{"compound": "Zr2BiSb", "space_group": "R3m", "method": "r2SCAN meta-GGA", "remark": "without LO-TO splitting", "top zone-centre optical mode [cm-1]": 212}
{"compound": "As4Ga3In", "space_group": "No. 38", "method": "r2SCAN-L", "V/N [Å3/atom]": 25.8}
{"compound": "GeRu2Zr", "space_group": "No. 123", "method": "PBEsol+DMFT", "largest persistent d-electron local moment in the paramagnet [μ_B]": 0.067, "largest instantaneous d-shell magnetic moment [μ_B]": 1.457, "quasiparticle mass enhancement": 1.128}
{"compound": "L10 PtZn", "method": "r2SCAN meta-GGA", "lowest Γ-point phonon frequency excluding acoustic modes (imaginary reported as negative) [cm-1]": 151.8}
{"compound": "C4FeO4", "space_group": "No. 72", "method": "rVV10", "lowest Γ-point phonon frequency excluding acoustic modes (imaginary reported as negative) [cm-1]": 54.29}
{"compound": "In2O3", "space_group": "No. 12", "expt.": "In2O3 (cubic bixbyite, Ia-3): optical gap = 3.75 eV", "method": "DD-RSH-CAM+SOC", "calculated band gap Eg [eV]": 3.60}
{"compound": "Sn2SiGe2", "space_group": "Imm2", "method": "optB88-vdW", "DOS near EF (about ±0.4 eV) [states/eV per atom]": 0.107, "mixing energy relative to Sn2Si3 and Sn2Ge3 in the Imm2 structure [meV atom⁻¹]": 11.89}
{"compound": "InS3Sb", "space_group": "No. 31", "method": "mTASK", "calculated minimum direct band gap [eV]": 1.545}
{"compound": "AlMgNiRu", "space_group": "No. 216", "method": "HISS", "V/N [Å3/atom]": 12.9}
{"compound": "Hf2Na2O5", "space_group": "No. 12", "method": "PBE0", "calculated minimum direct band gap [eV]": 5.788}
{"compound": "GeKP", "space_group": "No. 160", "method": "SG4", "C13 [GPa]": 15.65, "C33 [GPa]": 74.04, "C44 [GPa]": 21.57, "polycrystalline Poisson's ratio ν (Hill average)": 0.225, "polycrystalline longitudinal sound velocity [km s⁻¹]": 4.865, "isotropic aggregate VS [km s⁻¹]": 2.897}
{"compound": "CsLiPdH2", "space_group": "I4mm", "method": "PET-MAD-S 1.6 (machine-learned potential)", "lowest Γ-point phonon frequency excluding acoustic modes (imaginary reported as negative) [cm-1]": -128.1}
{"compound": "HgLi2S2Se2Si", "space_group": "No. 42", "method": "r2SCAN+SOC", "V/N [Å3/atom]": 22.2}
{"compound": "Rh3Pt3Au2Zn4", "space_group": "I4/mmm", "system": "-2.4% uniaxial strain along [001], other dimensions held", "method": "GGA-PBEsol", "lowest Γ-point phonon frequency excluding acoustic modes (imaginary reported as negative) [cm-1]": 76.24}
{"compound": "AsIn3NSb", "space_group": "No. 156", "system": "uniaxially strained by +0.5% along [1-100]", "method": "HSE12", "DOS near EF (about ±0.2 eV) [states/eV per atom]": 0.133}
{"compound": "As4BeCuSn2", "space_group": "No. 121", "method": "HSE06 hybrid DFT", "V/N [Å3/atom]": 23.0}